Simulation summary

Task: estimate the B3LYP result for germanium [P4_32_12].
Answer: theoretical widest band gap in the vicinity of the Fermi level 1.400 eV and theoretical electronic gap between occupied and empty levels 1.400 eV

Q: What does BLYP give for ordered Ge0.2Si0.8 [Cm]?
A: The theoretical widest band gap in the vicinity of the Fermi level is 0.882 eV and the theoretical electronic gap between occupied and empty levels is 0.882 eV.
In the lab, Ge0.2Si0.8 (alloy, amorphous) shows an optical gap of 1.62 eV (film, hydrogenated (a-Si1-xGex:H), glow discharge).